First-principles data

| formula | symmetry | system | method | remark | result |
|---|---|---|---|---|---|
| LiNbO3-type MgTiO3 | R3c | F on O's site | r²SCAN with HSE06 band edges | further charges may be stable | unpaired electrons (charge +1) 0.00; unpaired electrons (charge 0) 1 |
| sapphire (Al₂O₃) | - | F_O–Oᵢ pair | DFT-HSE06 | F_O–O_i(-1) has rearranged away from the named sites | net spin moment (charge -1) 0 μB |
| anti-K2NiF4-type Ca₄Sb₂O | - | Te_Sb defect, at the defect's most favorable μ limit | r²SCAN+rVV10 with HSE06 band edges | - | formation energy with Fermi level in mid gap -0.38 eV |
| GdVO4 | I41/amd | (101) surface, ending in Gd over 2 O, from the bulk band edges | DFT-r2SCAN | - | electron affinity 2.6 eV |